First-principles data

At the AMSET (on r2SCAN's bands) level, Ga6AlAs7 (R3) (light: sun, lifetime: 1, gap: HSE06, bands: semilocal) shows an electron mobility (μ_e) of the cell's absorber of 5267.3 cm²/(V s) and a hole mobility in the cell of 311.6 cm²/(V s).
According to AMSET (on r2SCAN's bands), tetragonal As2Ba4Te (I-42d) (light: 638, lifetime: 1, gap: G0W0, bands: semilocal) has an electron mobility (μ_e) of the cell's absorber of 21.7 cm²/(V s) and a hole mobility in the cell of 22.8 cm²/(V s).
According to AMSET (on r2SCAN's bands), rhombohedral MgTe5Zn4 (R3m) (light: 520, lifetime: 1, gap: HSE06, bands: semilocal) has an electron mobility (μ_e) of the cell's absorber of 550.3 cm²/(V s) and a hole mobility in the cell of 69.7 cm²/(V s).
According to AMSET (on r2SCAN's bands), monoclinic AgInSe4Zn2 (Pc) has an electron mobility (μ_e) of the cell's absorber of 607.7 cm²/(V s) and a hole mobility in the cell of 30.8 cm²/(V s).